Computed values

At the r2SCAN level, an O atom (bonded to 2 In and 1 Ga; 2.57 Å from the defect) at an O vacancy with one H 2.6 Å away (charge -1; as H on metal; the missing O was bonded to 2 In and 1 Zn; the metals nearest to the vacant site are In at 1.5 Å, In at 1.9 Å, Zn at 3.3 Å, Zn at 3.4 Å and Zn at 3.5 Å) in a-InGaZnO4 (low density, 5.53 g/cc) (remark: such values missed their lab check; a learned potential made the glass; the structure isn't a minimum in HSE06; metals trap two of the electrons, and in HSE06 such forms are almost never as stable as charge +1) shows a nuclear quadrupole coupling constant C_Q of ¹⁷O of 5.74 MHz and a quadrupolar asymmetry of 0.12.

At the HSE06 on r2SCAN geometries level, an O atom (bonded to 3 In and 1 Ga at 1.84 to 2.32 Å) in amorphous In-Ga-O with In:Ga = 1:1 (no defects, quench #6) (remark: such values missed their lab check; a learned potential made the glass) shows a nuclear quadrupole coupling constant C_Q of ¹⁷O of 2.77 MHz.

According to r2SCAN, an O atom (bonded to 4 Zn; 3.00 Å from the defect) at interstitial H (charge -1; as H on metal; nearest metals Zn at 1.6 Å, Zn at 2.4 Å, Zn at 2.4 Å, Zn at 2.7 Å and Zn at 3.2 Å) in amorphous In-Zn-O with In:Zn = 1:3 (remark: such values missed their lab check; a learned potential made the glass; usually not the lowest form at this charge; includes a lasting rearrangement of the glass) has a nuclear quadrupole coupling constant C_Q of ¹⁷O of -1.24 MHz and a quadrupolar asymmetry of 0.85.

At the LAK on r2SCAN geometries level, an O atom (bonded to 3 In and 1 Zn; 3.44 Å from the defect) at an O vacancy (charge 0; the missing O was bonded to 4 In; nearest metals In at 1.4 Å, In at 2.0 Å, In at 2.4 Å, In at 2.8 Å and Zn at 3.7 Å) in amorphous In-Zn-O with In:Zn = 2:1 (remark: such values missed their lab check; a learned potential made the glass) shows a nuclear quadrupole coupling constant C_Q of ¹⁷O of -1.59 MHz.

According to HSE06 on r2SCAN geometries, an O atom (bonded to 1 Ga and 3 Zn at 1.91 to 2.02 Å) in amorphous Ga-Zn-O with Ga:Zn = 1:2 (no defects, quench #4) (remark: such values missed their lab check; a learned potential made the glass; the sign means little, as η is near 1) has a nuclear quadrupole coupling constant C_Q of ¹⁷O of -1.56 MHz.

According to LAK on r2SCAN geometries, an O atom (bonded to 2 In and 2 Zn; to 3 In and 1 Zn without the defect; 2.80 Å from the defect) at interstitial H (charge -1; as a hydroxyl; nearest metals Ga at 2.3 Å, Zn at 2.6 Å, In at 2.7 Å, Ga at 2.7 Å and Ga at 3.0 Å) in amorphous InGaZnO_x (In/Ga/Zn molar ratio 3/2/1) (remark: such values missed their lab check; a learned potential made the glass; it may ionize in a larger cell; metals trap two of the electrons, and in HSE06 such forms are almost never as stable as charge +1) has a nuclear quadrupole coupling constant C_Q of ¹⁷O of 2.59 MHz.

At the HSE06 on r2SCAN geometries level, an O atom (bonded to 2 In and 2 Ga; 2.54 Å from the defect) at interstitial H (charge +1; as a hydroxyl; nearest metals Ga at 2.3 Å, In at 2.7 Å, Ga at 3.1 Å, In at 3.3 Å and Ga at 3.3 Å) in amorphous In-Ga-O with In:Ga = 1:2 (remark: such values missed their lab check; a learned potential made the glass) shows a nuclear quadrupole coupling constant C_Q of ¹⁷O of -1.68 MHz.

At the HSE06 on r2SCAN geometries level, an O atom (bonded to 3 Ga; 3.08 Å from the defect) at interstitial H (charge -1; as H on metal; nearest metals Zn at 1.6 Å, Ga at 1.8 Å, Ga at 2.4 Å, Ga at 2.8 Å and Ga at 2.9 Å) in amorphous InGaZnO_x (In/Ga/Zn molar ratio 1/4/1) (remark: such values missed their lab check; a learned potential made the glass; usually not the lowest form at this charge; includes a lasting rearrangement of the glass) shows a nuclear quadrupole coupling constant C_Q of ¹⁷O of 6.49 MHz.

At the HSE06 on r2SCAN geometries level, an O atom (bonded to 1 In, 1 Ga and 2 Zn at 1.86 to 2.32 Å) in amorphous InGaZnO_x (In/Ga/Zn molar ratio 1/1/2) (no defects, quench #7) (remark: such values missed their lab check; a learned potential made the glass) shows a nuclear quadrupole coupling constant C_Q of ¹⁷O of -2.25 MHz.

According to LAK on r2SCAN geometries, an O atom (bonded to 2 Ga and 1 Zn; 3.69 Å from the defect) at an O vacancy (charge +2; the missing O was bonded to 2 Ga and 1 Zn; nearest metals Ga at 2.0 Å, Ga at 2.1 Å, Zn at 2.1 Å, Ga at 2.2 Å and Ga at 3.2 Å) in amorphous Ga-Zn-O with Ga:Zn = 1:1 (remark: such values missed their lab check; a learned potential made the glass; includes a lasting rearrangement of the glass) has a nuclear quadrupole coupling constant C_Q of ¹⁷O of 5.53 MHz.

At the LAK on r2SCAN geometries level, an O atom (bonded to 4 In; 3.38 Å from the defect) at an O vacancy with one H 2.5 Å away (charge -1; as H on metal; the missing O was bonded to 3 In; the metals nearest to the vacant site are In at 1.7 Å, In at 2.0 Å, In at 2.5 Å, In at 3.3 Å and In at 4.0 Å) in amorphous In2O3 (remark: such values missed their lab check; a learned potential made the glass; it may ionize in a larger cell; metals trap two of the electrons, and in HSE06 such forms are almost never as stable as charge +1) shows a nuclear quadrupole coupling constant C_Q of ¹⁷O of 2.19 MHz.

At the r2SCAN level, an O atom (bonded to 3 Ga; 3.26 Å from the defect) at interstitial H (charge -1; as a hydroxyl; nearest metals Ga at 2.4 Å, Ga at 2.5 Å, Ga at 2.6 Å, Ga at 2.6 Å and Ga at 2.9 Å) in amorphous-phase Ga2O3 (remark: such values missed their lab check; a learned potential made the glass; metals trap two of the electrons; includes a lasting rearrangement of the glass) shows a nuclear quadrupole coupling constant C_Q of ¹⁷O of 3.91 MHz and a quadrupolar asymmetry of 0.66.

At the HSE06 on r2SCAN geometries level, an O atom (bonded to 1 Ga and 3 Zn; 3.81 Å from the defect) at an O vacancy with one H 3.6 Å away (charge -1; as H on metal; the missing O was bonded to 4 Zn; the metals nearest to the vacant site are Zn at 1.6 Å, In at 1.6 Å, Zn at 1.9 Å, Zn at 3.3 Å and Zn at 3.5 Å) in amorphous InGaZnO_x (In/Ga/Zn molar ratio 1/3/6) (remark: such values missed their lab check; a learned potential made the glass; metals trap two of the electrons, and in HSE06 such forms are almost never as stable as charge +1) shows a nuclear quadrupole coupling constant C_Q of ¹⁷O of 3.24 MHz.

At the r2SCAN level, an O atom (bonded to 2 In and 1 Ga at 1.82 to 2.17 Å) in amorphous In-Ga-O with In:Ga = 2:1 (no defects, quench #3) (remark: such values missed their lab check; a learned potential made the glass) shows a nuclear quadrupole coupling constant C_Q of ¹⁷O of 4.52 MHz and a quadrupolar asymmetry of 0.32.

According to LAK on r2SCAN geometries, an O atom (bonded to 3 Ga; 2.48 Å from the defect) at interstitial H (charge -1; as H on metal; nearest metals Ga at 1.6 Å, Zn at 2.1 Å, Ga at 2.3 Å, Ga at 2.9 Å and Ga at 3.1 Å) in amorphous Ga-Zn-O with Ga:Zn = 2:1 (remark: such values missed their lab check; a learned potential made the glass; usually not the lowest form at this charge; includes a lasting rearrangement of the glass) has a nuclear quadrupole coupling constant C_Q of ¹⁷O of -4.23 MHz.

At the HSE06 on r2SCAN geometries level, an O atom (bonded to 4 In; 3.07 Å from the defect) at an O vacancy (charge +2; the missing O was bonded to 3 In; nearest metals In at 2.1 Å, In at 2.1 Å, In at 2.7 Å, Zn at 3.0 Å and In at 3.8 Å) in amorphous In-Zn-O with In:Zn = 5:1 (remark: such values missed their lab check; a learned potential made the glass) shows a nuclear quadrupole coupling constant C_Q of ¹⁷O of -2.58 MHz.

At the HSE06 on r2SCAN geometries level, an O atom (bonded to 3 In and 1 Ga at 1.98 to 2.27 Å) in amorphous InGaZnO_x (In/Ga/Zn molar ratio 3/1/1) (no defects, quench #7) (remark: such values missed their lab check; a learned potential made the glass) shows a nuclear quadrupole coupling constant C_Q of ¹⁷O of 2.88 MHz.

At the r2SCAN level, an O atom (bonded to 3 In and 2 Zn at 2.15 to 2.53 Å) in amorphous In-Zn-O with In:Zn = 1:2 (no defects, quench #7) (remark: such values missed their lab check; a learned potential made the glass) shows a nuclear quadrupole coupling constant C_Q of ¹⁷O of -1.62 MHz and a quadrupolar asymmetry of 0.70.

At the HSE06 on r2SCAN geometries level, an O atom (bonded to 1 In, 1 Ga and 1 Zn; to 1 In, 2 Ga and 1 Zn without the defect; 2.73 Å from the defect) at an O vacancy holding two H (charge 0; as two H on metals; the missing O was bonded to 1 In, 1 Ga and 2 Zn; nearest metals Ga at 1.6 Å, Zn at 1.9 Å, In at 2.5 Å, Zn at 2.7 Å and Zn at 3.4 Å) in amorphous InGaZnO_x (In/Ga/Zn molar ratio 4/2/3) (remark: such values missed their lab check; a learned potential made the glass) shows a nuclear quadrupole coupling constant C_Q of ¹⁷O of 4.73 MHz.

At the r2SCAN level, an O atom (bonded to 4 In; 2.96 Å from the defect) at an O vacancy (charge 0; the missing O was bonded to 2 In and 2 Zn; nearest metals In at 1.7 Å, In at 2.0 Å, Zn at 2.1 Å, Zn at 2.5 Å and In at 3.6 Å) in amorphous In-Zn oxide (In:Zn = 1:1) (remark: such values missed their lab check; a learned potential made the glass) shows a nuclear quadrupole coupling constant C_Q of ¹⁷O of 1.57 MHz and a quadrupolar asymmetry of 0.56.

At the HSE06 on r2SCAN geometries level, an O atom (bonded to 1 In, 1 Ga and 1 Zn; 3.75 Å from the defect) at interstitial H (charge +1; as a hydroxyl; nearest metals Zn at 2.3 Å, In at 2.4 Å, Ga at 2.6 Å, In at 2.6 Å and Ga at 2.8 Å) in amorphous InGaZnO_x (In/Ga/Zn molar ratio 1/2/1) (remark: such values missed their lab check; a learned potential made the glass) shows a nuclear quadrupole coupling constant C_Q of ¹⁷O of 5.66 MHz.

At the r2SCAN level, an O atom (bonded to 1 In and 2 Ga; 3.48 Å from the defect) at an O vacancy holding one H (charge +1; as H on metal; the missing O was bonded to 3 Ga; nearest metals Ga at 1.8 Å, Ga at 1.8 Å, Ga at 3.3 Å, Ga at 3.4 Å and Ga at 3.4 Å) in amorphous InGaZnO_x (In/Ga/Zn molar ratio 1/3/2) (remark: such values missed their lab check; a learned potential made the glass) shows a nuclear quadrupole coupling constant C_Q of ¹⁷O of 5.15 MHz and a quadrupolar asymmetry of 0.81.

At the HSE06 on r2SCAN geometries level, an O atom (bonded to 3 Ga at 1.83 to 1.95 Å) (the highest in coupling of 3 such) in amorphous In-Ga-O with In:Ga = 1:5 (no defects, quench #7) (remark: such values missed their lab check; a learned potential made the glass; the sign means little, as η is near 1) shows a nuclear quadrupole coupling constant C_Q of ¹⁷O of 5.89 MHz.

At the LAK on r2SCAN geometries level, an O atom (bonded to 3 Ga; 2.80 Å from the defect) at interstitial H (charge -1; as H on metal; nearest metals Ga at 1.5 Å, Zn at 2.0 Å, Ga at 3.0 Å, Ga at 3.3 Å and Ga at 3.3 Å) in amorphous Ga-Zn oxide (Ga:Zn = 5:1) (remark: such values missed their lab check; a learned potential made the glass; usually not the lowest form at this charge; includes a lasting rearrangement of the glass) shows a nuclear quadrupole coupling constant C_Q of ¹⁷O of 4.40 MHz.

According to LAK on r2SCAN geometries, an O atom (bonded to 3 In; to 4 In without the defect; 2.37 Å from the defect) (the lower in coupling of 2 such) at interstitial H (charge -1; as a hydroxyl; nearest metals In at 2.4 Å, In at 2.6 Å, In at 2.8 Å, In at 2.8 Å and In at 3.5 Å) in amorphous In-Ga-O with In:Ga = 3:1 (remark: such values missed their lab check; a learned potential made the glass; it may ionize in a larger cell; metals trap two of the electrons, and in HSE06 such forms are almost never as stable as charge +1; includes a lasting rearrangement of the glass) has a nuclear quadrupole coupling constant C_Q of ¹⁷O of 3.77 MHz.

At the LAK on r2SCAN geometries level, an O atom (neighbours Zn at 1.91 Å (which has 4 O), Zn at 1.92 Å (4 O), Zn at 1.95 Å (3 O), Zn at 2.01 Å (4 O); 2.63 Å from the defect) at an O vacancy holding one H (charge +1; as H on metal; the missing O was bonded to 4 Zn; nearest metals Zn at 1.9 Å, Zn at 2.0 Å, Zn at 2.0 Å, Zn at 2.6 Å and In at 3.0 Å) in amorphous In-Zn oxide (In:Zn = 1:5) (remark: such values missed their lab check; a learned potential made the glass) shows a nuclear quadrupole coupling constant C_Q of ¹⁷O of 1.17 MHz and a quadrupolar asymmetry of 0.43.

At the r2SCAN level, an O atom (bonded to 1 In and 2 Ga; 3.79 Å from the defect) at interstitial H (charge -1; as H on metal; nearest metals Ga at 1.5 Å, Ga at 2.5 Å, Ga at 2.7 Å, In at 2.9 Å and In at 3.2 Å) in amorphous InGaZnO_x (In/Ga/Zn molar ratio 2/3/1) (remark: such values missed their lab check; a learned potential made the glass; usually not the lowest form at this charge) shows a nuclear quadrupole coupling constant C_Q of ¹⁷O of 6.31 MHz and a quadrupolar asymmetry of 0.45.

According to HSE06 on r2SCAN geometries, an O atom (neighbours Zn at 1.95 Å (which has 3 O), Zn at 1.97 Å (4 O), Zn at 2.02 Å (4 O), Zn at 2.02 Å (4 O); 2.99 Å from the defect) at an O vacancy (charge 0; the missing O was bonded to 2 Ga and 1 Zn; nearest metals Ga at 1.5 Å, Ga at 1.5 Å, Zn at 2.1 Å, Zn at 3.0 Å and Zn at 3.4 Å) in amorphous Ga-Zn-O with Ga:Zn = 1:5 (remark: such values missed their lab check; a learned potential made the glass) has a nuclear quadrupole coupling constant C_Q of ¹⁷O of 2.69 MHz and a quadrupolar asymmetry of 0.54.

At the HSE06 on r2SCAN geometries level, an O atom (bonded to 2 In and 1 Ga at 2.02 to 2.18 Å) in amorphous InGaZnO_x (In/Ga/Zn molar ratio 10/1/1) (no defects, quench #6) (remark: such values missed their lab check; a learned potential made the glass) shows a nuclear quadrupole coupling constant C_Q of ¹⁷O of 4.90 MHz.